First-principles data

We ran DFT (r2SCAN) on near-interface C interstitial in nitrided SiO2/4H-SiC on the polar faces (0.6 Å into the amorphous SiO2 from interface 2, the C face, (000-1), of 4H-SiC against nitrided SiO2, bonded to 2 C at charge +2, bonded to 1 C + 3 Si at charge -2) (remark: one site in one model; one charge is only metastable; includes a wider rearrangement of the stack; the defect moves or rebonds away from this site; not converged with the cell's size; its depth differs with its charge; the same calculation in HSE06 missed its lab check) and found that its (+2/+1) charge transition level above the VBM of 4H-SiC is -1.69 eV.